Relaxed structures from a DFT study of the etch step *Ir + *OH + HCl(g) → *Ir-Cl + H2O(g) (HCl turning OH into H2O; once the site has reacted with 1 HCl) on Ir(111), with a quarter layer of O in fcc hollows (2×2)

They can include metastable forms and reference structures, such as a clean host or a free molecule. Learned potentials proposed many of the starting structures, and made any amorphous part.

A slab (Cl2Ir64O3), relaxed in r2SCAN+rVV10 with the first 32 atoms held:
69
Lattice="10.8437 0 0 -5.4218 9.3909 0 0 0 25" pbc="T T F"
Ir 0 1.565 6
Ir 2.711 1.565 6
Ir 5.422 1.565 6
Ir 8.133 1.565 6
Ir -1.355 3.913 6
Ir 1.355 3.913 6
Ir 4.066 3.913 6
Ir 6.777 3.913 6
Ir -2.711 6.261 6
Ir 0 6.261 6
Ir 2.711 6.261 6
Ir 5.422 6.261 6
Ir -4.066 8.608 6
Ir -1.355 8.608 6
Ir 1.355 8.608 6
Ir 4.066 8.608 6
Ir 1.355 0.783 8.213
Ir 4.066 0.783 8.213
Ir 6.777 0.783 8.213
Ir 9.488 0.783 8.213
Ir 0 3.13 8.213
Ir 2.711 3.13 8.213
Ir 5.422 3.13 8.213
Ir 8.133 3.13 8.213
Ir -1.356 5.478 8.213
Ir 1.355 5.478 8.213
Ir 4.066 5.478 8.213
Ir 6.777 5.478 8.213
Ir -2.711 7.826 8.213
Ir 0 7.826 8.213
Ir 2.711 7.826 8.213
Ir 5.422 7.826 8.213
Ir 8.125 -0.001 10.406
Ir 4.067 2.347 10.376
Ir 6.774 2.348 10.399
Ir 9.484 2.347 10.378
Ir 1.352 2.356 10.425
Ir -2.711 4.695 10.379
Ir -0.003 4.696 10.377
Ir 2.714 4.694 10.378
Ir 5.422 4.697 10.377
Ir -4.068 7.045 10.375
Ir -1.351 7.043 10.43
Ir 4.054 7.041 10.429
Ir 1.355 7.061 10.408
Ir -2.712 9.39 10.374
Ir 0.008 9.389 10.406
Ir 5.421 9.389 10.376
Ir 0.051 1.582 12.641
Ir 2.665 1.58 12.635
Ir 5.469 1.62 12.631
Ir 8.088 1.621 12.629
Ir -1.342 3.92 12.552
Ir 1.357 3.862 12.576
Ir 4.059 3.918 12.552
Ir 6.778 3.858 12.641
Ir -2.68 6.291 12.642
Ir -0.054 6.272 12.571
Ir 2.765 6.27 12.571
Ir 5.394 6.29 12.636
Ir -4.064 8.608 12.563
Ir -1.385 8.563 12.633
Ir 1.358 8.602 12.636
Ir 4.099 8.558 12.634
O 9.485 0.792 13.846
O 4.073 0.795 13.851
O 6.778 5.468 13.869
Cl 1.36 5.431 14.465
Cl 1.363 8.714 14.933

A slab (Cl2Ir64O3), relaxed in r2SCAN+rVV10 with the first 32 atoms held:
69
Lattice="10.8437 0 0 -5.4218 9.3909 0 0 0 25" pbc="T T F"
Ir 0 1.565 6
Ir 2.711 1.565 6
Ir 5.422 1.565 6
Ir 8.133 1.565 6
Ir -1.355 3.913 6
Ir 1.355 3.913 6
Ir 4.066 3.913 6
Ir 6.777 3.913 6
Ir -2.711 6.261 6
Ir 0 6.261 6
Ir 2.711 6.261 6
Ir 5.422 6.261 6
Ir -4.066 8.608 6
Ir -1.355 8.608 6
Ir 1.355 8.608 6
Ir 4.066 8.608 6
Ir 1.355 0.783 8.213
Ir 4.066 0.783 8.213
Ir 6.777 0.783 8.213
Ir 9.488 0.783 8.213
Ir 0 3.13 8.213
Ir 2.711 3.13 8.213
Ir 5.422 3.13 8.213
Ir 8.133 3.13 8.213
Ir -1.356 5.478 8.213
Ir 1.355 5.478 8.213
Ir 4.066 5.478 8.213
Ir 6.777 5.478 8.213
Ir -2.711 7.826 8.213
Ir 0 7.826 8.213
Ir 2.711 7.826 8.213
Ir 5.422 7.826 8.213
Ir 0.001 0.002 10.376
Ir 2.709 0 10.375
Ir 5.421 0 10.379
Ir 8.131 0.004 10.378
Ir 4.066 2.348 10.378
Ir -1.359 2.355 10.406
Ir 1.352 2.36 10.429
Ir 6.775 2.35 10.399
Ir -2.705 4.69 10.407
Ir -0.017 4.687 10.408
Ir 2.714 4.694 10.377
Ir 5.423 4.695 10.376
Ir -4.066 7.045 10.374
Ir -1.352 7.039 10.43
Ir 1.354 7.045 10.377
Ir 4.058 7.042 10.425
Ir 0.059 1.562 12.634
Ir 2.671 1.575 12.638
Ir 5.47 1.592 12.642
Ir 8.062 1.576 12.63
Ir 6.754 3.844 12.632
Ir -1.349 3.914 12.636
Ir 1.374 3.861 12.571
Ir 4.058 3.916 12.552
Ir -2.685 6.309 12.633
Ir -0.036 6.301 12.571
Ir 2.755 6.284 12.576
Ir 5.386 6.293 12.635
Ir -4.065 8.607 12.563
Ir -1.366 8.567 12.642
Ir 1.356 8.594 12.552
Ir 4.077 8.555 12.64
O 9.478 0.78 13.847
O 4.075 0.787 13.869
O 6.771 5.466 13.851
Cl 1.399 5.503 14.466
Cl -1.44 3.85 14.933
